Calculated properties

1. Al2CO (aluminium monoxycarbide) (R-3m), +0.75% (10-10) biaxial strain: r2SCAN (remark: without LO-TO splitting) highest-frequency Γ mode without LO–TO splitting 775 cm-1
2. Cd4Se2STe (Pm): Stillinger-Weber (force field) G_Hill 29.17 GPa, Young's modulus (Voigt–Reuss–Hill average) 73.68 GPa, maximum zone-centre phonon frequency ω_max of the modelled cell 343.4 cm-1, alloy formation enthalpy from the Pm parent compounds Cd4Se3Te and Cd4S3Te 5.335 meV per atom, Poisson's ratio (Hill) 0.263, polycrystalline P-wave velocity 4.022 km/s
3. RbFeS2 (C2/c): r2SCAN0 net magnetization 0.00 μB/atom
4. Mn9CoPt2 (P-3m1): PBEsol (remark: not the ground state) net magnetization 0.27 μB/atom
5. Li2MgCdBiSb (Pmm2), +5.4% shear deformation between [001] and [100]: r2SCANh calculated direct gap Eg,dir 1.102 eV
6. PtTe (P6_3/mmc): HSE06 calculated bandgap 0.00 eV; vs lab value: PtTe (orthorhombic): band gap 0 eV (a metal, no gap)
7. MgScNO (P4/mmm): r2SCAN formation energy from the elements -2.54 eV/atom
8. Ga2AlPSb2 (P3m1), +1.5% [1-100] uniaxial strain, lateral dimensions fixed: HSE06 density of states within about 0.2 eV of the Fermi energy 0.016 states/eV per atom